Computed values

Task: estimate the RPBE result for a single Cu adatom on Cu(111) under 1.5% of biaxial compression (remark: not checked against measurements).
Answer: minimum activation energy for surface diffusion by hopping 0.047 eV

Task: estimate the r2SCAN+rVV10 result for an unsupported (100) nanosheet comprising 6 cationic layers of m-Hf0.5Zr0.5O2 (P21/c) (alternating Hf and Zr planes, 4 H2O adsorbed per 27 Å² cell on each surface) (remark: not checked against measurements).
Answer: diagonal component of the surface stress tensor along the 5.21 Å cell edge (tension positive) -2.09 N/m, surface stress perpendicular to the 5.21 Å cell edge (tensile positive) 0.19 N/m and absolute value of the shear surface stress τxy with x parallel to the 5.21 Å lattice vector 0.00 N/m

Task: estimate the transition-state theory on ωB97M(2)//PBE0-D3(BJ) with Lindemann falloff result for the gas-phase reaction CoCp2 → Co + [CH]1[CH][CH][CH]([CH]2[CH][CH][CH][CH]2)[CH]1 (remark: the same calculation in ωB97M-V missed its lab check on main-group rates; the saddle lies below the separated products; far from the other functionals; a ground state's spin is unsure; a bond opens before this saddle, over an unknown barrier; the products need a change of spin).
Answer: upper bound on the rate constant as log10(k/s⁻¹), 300 °C, 100 Pa N2 -32.0

Q: What does optB88-vdW//rev-vdW-DF2 give for the reaction of adsorbed cyclo[C(CHCH3)CHCH(O)CHCH] with adsorbed O to adsorbed cyclo[C(CCH3)CHCH(O)CHCH] and OH on Ru(10-11) (remark: not checked against measurements)?
A: The reaction energy with each species adsorbed separately is 0.42 eV.

Task: estimate the rev-vdW-DF2 on r2SCAN+rVV10 geometries result for one Na atom on free-standing monolayer 1T-PtSe2 with one Pt vacancy (remark: not checked against measurements).
Answer: penetration barrier from above, relative to the landing site 0.83 eV and energy barrier for penetration through the sheet from below, measured from the landing site 0.89 eV

Task: estimate the ωB97M(2) with measured sublimation enthalpies result for conversion of one RhF6(g) with 3 CH3CH(CH3)OH(g) to Rh(s), releasing 3 CH3C(CH3)O(g) and 6 HF(g) (remark: the same calculation in ωB97M-V missed its lab check).
Answer: reaction enthalpy at 298 K -7.92 eV

Q: What does r2SCAN give for an O atom (bonded to 2 In, 1 Ga and 1 Zn at 1.85 to 2.30 Å) in amorphous In-Ga-Zn oxide (In:Ga:Zn = 1:1:2) (defect-free, quenched sample 2) (remark: such values missed their lab check; a learned potential made the glass)?
A: The ¹⁷O quadrupole coupling constant (C_Q) is -2.52 MHz and the electric-field-gradient (EFG) asymmetry η is 0.87.

Task: estimate the r2SCAN on r2SCAN+rVV10 geometries result for a surface O atom (bonded to H and 2 Al; donating an H bond to Cl; 2.4 Å below the adsorbate-free surface's top heavy atom) beside intact adsorbed AlMe2Cl on Al2O3 (amorphous, 7.2 surface OH per nm²) (surface coverage 0.90 nm⁻²) (remark: one small patch, and a learned potential made the glass; the surface is metastable, as it has a lower form; a bond of the surface opens).
Answer: ground-state QTAIM charge of O -1.54 e and O Bader charge (core-hole state, incl. hole charge) -0.91 e

Task: estimate the PBEsol result for strontium-doped HfO2 in the polar Pca2_1 phase, Sr on 3.12% of cation sites with compensating V_O on 1.56% of O sites (coherently strained (001) film, -1% biaxial, disorder represented by one Hf31SrO63 quasirandom cell, single ferroelectric domain, 1-axis long, 3-axis parallel to the fluorite-referenced polarization) (remark: not checked against measurements).
Answer: substrate-clamped piezoelectric constant d33,f in the out-of-plane direction -2.74 pm/V

Q: What does r2SCAN+rVV10 give for a free-standing (210) film of 3 cation layers cut from antipolar orthorhombic (Pbca) ZrO2 (indexed on a 10.1 × 5.3 × 5.1 Å cell, bare) (remark: not checked against measurements; it may have no barrier to the lower form; only metastable)?
A: The layer-averaged bond length for cation layer 1 (layer 1 at the face with the higher vacuum level) is 2.040 Å, the layer-averaged bond length for cation layer 2 (layer 1 at the face with the higher vacuum level) is 2.129 Å and the layer-averaged bond length for cation layer 3 (layer 1 at the face with the higher vacuum level) is 2.071 Å.

Task: estimate the r2SCAN+rVV10 result for the reaction [CO2]H* + RuO4 → [CO2]ORuO2(OH)* at a full inhibitor layer of HCOOH (bound by HCOOH + NH2* → CHO2* + NH3; 4.3 per nm²), less one molecule per cell, on amorphous Si3N4 with 4.3 NH2 and 4.3 NH per nm² (1.16 nm² cell) (remark: one patch of a glass that a learned potential made; the slab has a lower form).
Answer: transition-state Bader charge of the reacting C atom 1.71 e and transition-state Bader charge of the reacting H atom 0.36 e

Task: estimate the r2SCAN result for the asymmetric 27.8° grain boundary (2 -8 7)/(-10 4 1) (Σ13) in fluorite NiSi2.
Answer: excess volume per area, ΔV/A 0.35 Å, min. Si-Si interatomic distance, d_min 2.25 Å, min. Si-Ni interatomic distance, d_min 2.19 Å and min. Ni-Ni interatomic distance, d_min 2.57 Å

Q: What does r2SCAN with HSE06 band edges give for the Cd_C defect in zinc-blende SiC (remark: an unsure finite-size correction)?
A: The (3+/4+) defect level above the top of the valence band is 0.64 eV and the (3+/4+) defect level below the bottom of the conduction band is 1.58 eV.

Task: estimate the ωB97M(2) with measured sublimation enthalpies and rev-vdW-DF2's formation energy of the solid result for the reaction CoCp(CO)2(g) + Si2H6(g) → CoSi2(s) + 5/2 C2H2(g) + 2 CO(g) + 3 H2(g) (remark: the same calculation in ωB97M-V missed its lab check).
Answer: reaction enthalpy at 298 K 5.66 eV

Q: What does HSE06-D3(BJ)//r2SCAN+rVV10 give for the etch step (*NH)(*O)2SiF + HF(g) + HF(g) → (*O)2SiF2···*NH2 + HF(g) (HF adding across the Si-N back bond, with a second HF as the proton's relay; NH in place of one of the site's O neighbours) on SiO2(101) (α-cristobalite) with a surface hydroxyl density of 4.9 nm⁻² in the form of single silanols (lateral cell area of 1.63 nm²) (remark: not checked against measurements; a better way to the gas may need less)?
A: The product desorption energy is 0.51 eV.

Task: estimate the PBEsol result for ZrO2 in the tetragonal P42/nmc structure with Al replacing 6.25% of the cations, charge-balanced by vacancies on 1.56% of the O sites (polar-phase (001) in-plane lattice, ε∥ = 0%, this phase in its lowest-energy epitaxial orientation, single quasirandom Zr30Al2O63 supercell) (remark: not checked against measurements).
Answer: ⟨ε∞⟩ 5.38

Q: What does ωB97M-V/SMD//B3LYP-D4 give for the aqueous oxidation of the Si-H bond of Si-H on the dimer of a nine-atom cage cut from Si(100) and capped with H (a cluster model of silicon) by HO2⁻ (microsolvated by 3 additional H2O, c(etchant) = 1 mol/L, oxidation in multiple steps) (remark: this method missed its lab check)?
A: The relative electronic energy of the pre-reactive complex (separated reactants set to zero) is -27.2 kJ mol⁻¹, the electronic energy of transition state 1 (silicon–oxygen bond formation) referenced to the infinitely separated reactants is -29.4 kJ mol⁻¹, the electronic energy of the adduct intermediate relative to the separated reactants is -43.7 kJ mol⁻¹ and the electronic energy of the post-reactive complex measured from the reactants at infinite separation is -464.6 kJ mol⁻¹.

Task: estimate the r2SCAN-D4//ωB97X-D3(BJ) result for the gas-phase dissociative ionization e⁻ + Hf(SiMe3)Cl3 → HfCl3⁺ + SiMe3 + 2 e⁻ (remark: not checked against measurements).
Answer: 0 K thermochemical threshold energy 10.30 eV

Task: estimate the PBE0-D3(BJ)/SMD//B3LYP-D4 result for the aqueous reaction in which the HO2⁻ anion oxidizes the germanium–silicon bond of the SiGe model cluster GeH2(SiH3)-SiH3 (microsolvated by 2 additional H2O, c(etchant) = 1 mol/L, oxidation in multiple steps) (remark: this method missed its lab check; the vibrations don't confirm a saddle).
Answer: G(TS1) − G(separated reactants) for Si–O formation at 25 °C 35.5 kJ mol⁻¹

Q: What does r2SCAN-D4/SMD//B3LYP-D4 give for the NH3-promoted aqueous hydrolysis of the Si-Si bond of Si(SiH3)2(OH)-SiH3 (Si cluster model) (explicit solvation by 3 further H2O, 1 mol dm⁻³ etchant, by an associative mechanism) (remark: this method missed its lab check; the change with temperature is unreliable; rough, as its top isn't a saddle)?
A: The log10(k_Eyring/s⁻¹) per bond at 80 °C with 1 mol/L etchant is -0.6.

Q: What does a collision-limit estimate on ωB97M-V//PBE0-D3(BJ) give for the gas-phase reaction Ti(C5Me5)(OMe)3 → Ti(C5Me5)(OMe)2 + OMe (remark: not checked against measurements)?
A: The log10(k∞,max/s⁻¹) at 200 °C is -18.1, the log10(k∞,max/s⁻¹) at 300 °C is -11.5 and the log10(k∞,max/s⁻¹) at 400 °C is -6.9.

Q: What does PBE0-D3(BJ)//ωB97X-D3(BJ) give for the gas-phase dissociative electron attachment e⁻ + Al(MeCp) → Al + MeCp⁻ (remark: not checked against measurements)?
A: The 0 K thermochemical threshold energy is 2.33 eV.

Task: estimate the ωB97M-V//ωB97X-D3(BJ) result for gaseous MoEtCl3 (name: trichloro(ethyl)molybdenum).
Answer: spin multiplicity of the ground state 3

Task: estimate the LC-ωPBE-D3(BJ)/SMD//B3LYP-D4 result for the conversion of H2O and SiF(OH)(OSiH3)2 to HF and Si(OH)2(OSiH3)2 in an aqueous medium (1 mol dm⁻³ in pure water, undissociated forms, no explicit solvent) (remark: checked against only a few measurements; the continuum hydrates HF too weakly).
Answer: change in Gibbs energy on reaction at 25 °C 29.9 kJ mol⁻¹

Task: estimate the RPBE on rescaled r2SCAN geometries result for one additional H atom incorporated in an amorphous Ta2N matrix (in one cell, at the highest saddle of the easiest endless path, with nearby atoms Ta 2.04, Ta 2.05, N 2.09, N 2.14, Ta 2.22, Ta 2.27, Ta 2.46 Å away, without zero-point energy) (remark: not checked against measurements; for H in metallic glasses such barriers are mostly above the measured ones; a learned potential made the glass).
Answer: energy barrier to permeation per permeating atom measured from gas-phase H2 0.53 eV and Ea for diffusion 0.80 eV

Task: estimate the rev-vdW-DF2 result for an ordered monolayer of the alcohol C8H18O (R-OH → RO* + H*, R = octyl, H* on a surface anion) on bare anatase TiO2(101) (5.17 molecules per nm², 2 per cell) (remark: this kind of calculation missed its lab check; protons moved, so the layer isn't quite the equation's product).
Answer: SAM thickness (uncoated surface's top atom to molecules' top atom, H atoms excluded) 10.1 Å

Q: What does optB88-vdW//r2SCAN+rVV10 give for the reaction O-H* + Hf(NMe2)4 → O-Hf(NMe2)3* + HNMe2 (Hf(NMe2)4 = tetrakis(dimethylamido)hafnium) on disordered RuO2 on Ru(0001) with an OH density of 3.8 nm⁻² (ruthenium native-oxide model) (lateral cell area: 1.57 nm²) (remark: r2SCAN+rVV10 missed its lab check on barriers; a structure isn't fully relaxed; includes a change of the surface's moments; includes a rearrangement of the surface; its electronic state is in doubt; one patch of a glass that a learned potential made)?
A: The activation energy Ea referenced to the adsorbed state is 0.17 eV.

Q: What does ωB97M-V//ωB97X-D3(BJ) give for the gas-phase dissociative ionization e⁻ + TiMeCl2 → TiCl2 + CH3⁺ + 2 e⁻ (remark: not checked against measurements)?
A: The 0 K thermochemical threshold energy is 12.21 eV.

Task: estimate the ωB97X-D3(BJ) result for the transition state of the gas-phase ligand exchange Cu(Me-amd) + SiH3N(CH3)2 → Cu(N(CH3)2) + SiH3N(C(CH3)(NCH3))(CH3) (singlet path, step 1 of 2; Me-amd: N,N'-dimethylacetamidinate).
Answer: Si-N bond distance (bond that forms during the reaction) 1.99 Å and Mayer bond order for the silicon–nitrogen bond established in the course of the reaction 0.59

Q: What does HSE06 give for oxygen vacancy (V_O) close to the interface between amorphous SiO2 and amorphous InGaZnO4 (model 2) (0.5 Å deep in the a-InGaZnO4 layer measured from interface 1, bonded to 1 In, 1 Si and 1 Zn) (remark: one site in one model; shallow levels aren't counted; includes a wider rearrangement of the stack; a lower structure may be missing)?
A: The stable charge state across the a-InGaZnO4 band gap is 2 e.

Task: estimate the PBEsol ΔSCF on r2SCAN+rVV10 geometries result for an O atom (in C2H3O2; bonded to C; accepting 3 H bonds from O) of reacted acetic acid (split into C2H3O2 (on Hf) and H (on O)) on hydroxylated m-HfO2(-111) with 2.3 terminal OH, 2.3 bridging OH and 2.3 H2O per nm² (surface coverage 0.76 nm⁻²) (remark: not checked against measurements; other products may be lower).
Answer: O 1s BE shift (reference: O attached to C in AcOH vapor) -1.50 eV

Q: What does LC-ωPBE-D3(BJ)/SMD//B3LYP-D4 with no outer waters give for the aqueous conversion of [Co(C5H7O2)(H2O)4]⁺ (octahedral, quartet, ligand bound by 2 carbonyl O) to [Co(C5H7O2)(H2O)3]⁺ (trigonal bipyramidal, quartet, ligand bound by 2 carbonyl O) (balanced by liquid water; ligand, in any protonation state: acetylacetonate) (remark: not checked against measurements)?
A: The standard Gibbs energy change at 25 °C is 6.2 kJ mol⁻¹.